r²SCAN run on Mo4NbTaP6 in Cm, No. 8, (100) plane strained biaxially by -4.5%, remaining dimensions unchanged finished: mean nearest-neighbor separation = 2.385 Å, shortest center-to-vertex distance in the Mo coordination polyhedron = 2.364 Å, distance from Mo to its farthest first-shell neighbor = 2.407 Å
AM05 run on NiCoIrSi6 in I4mm, No. 107, (001)-plane biaxial strain: -3% finished: calculated energy band gap = 0.0 eV
vdW-DF-cx run on cubic perovskite NiKF3 finished: highest spin magnetic moment among all atomic sites = 1.543 μ_B [observed: ordered moment 1.9 μB (perovskite, for Ni, neutron diffraction)]
GGA-PBEsol run on AlGaO3 in Cm, No. 8, (001) plane strained biaxially by -4.5%, remaining dimensions unchanged finished: hole eff. mass (directional harmonic avg.) = 2.259 m₀, strain energy per atom = 55.95 meV/atom, average in-plane stress (σxx + σyy)/2 (tensile > 0) = -20.45 GPa
PBE+D3(BJ) run on Sn3PtSe8 in C2/m finished: average distance from the Se site to its 3 nearest neighbors = 2.680 Å
rev-vdW-DF2 run on ordered WSe1.5Te0.5 in P3m1, No. 156, -1% [11-20] uniaxial strain finished: calculated smallest direct gap = 1.184 eV
r2SCAN+rVV10 run on CaIrO3-type MgNaF3, initial space group Cmc21 finished: relative energy vs. the Pnma polymorph = 26.35 meV/atom
GGA-PBE run on Cd2SSe in R3m, R3m order with 12% unlike pairs finished: atomic volume = 28 Å3/atom
HSEsol run on Pt2Sn2S4Te3Se, two-dimensional structure (remark: doubtful: the k-points may have missed a band edge, or a crossing of bands) finished: electron affinity (EA) = 4.9 eV
DFT-LDA run on TiSi3O8 in R-3m, No. 166, (11-20)-plane biaxial strain: -2.25% finished: calculated energy band gap = 4.3 eV
rev-vdW-DF2 run on ordered W0.25Mo0.75S2 in P-6m2, No. 187, at the lattice parameters of WMo3Se8 finished: electron effective mass m* = 0.60 m₀
PBE+D3(BJ) run on TaSSe in C2 finished: atomic volume = 20 Å3/atom